DFT results

scalar-relativistic ωB97M-V predicts that a neutral Pd atom interacting with a neutral Hf atom in vacuum (lowest electronic state found, relative to the separate atoms) (remark: not checked against measurements; lacks spin-orbit coupling, which matters here) has an E_int at R = 1.8 Å of 1.916 eV, an E_int at R = 2 Å of -1.114 eV and an E_int at R = 2.2 Å of -2.050 eV. rev-vdW-DF2 predicts that solid Hf(C5H4SiMe3)(C7H7) (C5H4SiMe3 has SMILES C[Si](C)(C)c1cc[cH-]c1, C7H7 has SMILES C1=CC=C[CH-]C=C1) (molecular crystal, space group P21/c, 4 formula units per primitive cell, hypothetical packing copied from the Zr analogue) (remark: this method missed its lab check on differences between like compounds; melting and decomposition are ignored; this method overstates metal-organics' vapor pressures, on average over tenfold; this functional's sublimation energies depend on the pseudopotentials) has a base-10 logarithm of the vapor pressure in Pa at 25 °C of -3.1, a base-10 logarithm of the vapor pressure in Pa at 75 °C of -0.3, a base-10 logarithm of the vapor pressure in Pa at 125 °C of 1.9, a base-10 logarithm of the vapor pressure in Pa at 175 °C of 3.5 and a T_sub at a vapor pressure of 1 Torr of 406 K. ωB97M-V//ωB97X-D3(BJ) gives gaseous SbHEt (name: ethylhydridoantimony) (remark: not checked against measurements) an AEA of 1.13 eV. DFT (r2SCAN) predicts that a Zn atom (neighbours O at 1.98, 1.99, 2.00 and 2.01 Å; nearest metal Zn at 2.81 Å) in amorphous In-Zn oxide (In:Zn = 1:3) (defect-free, quenched sample 4) (remark: not checked against measurements; a learned potential made the glass) has a Zn 1s XPS binding energy shift (initial-state approximation) referenced to the mean of all Zn sites in the defect-free film of -0.27 eV.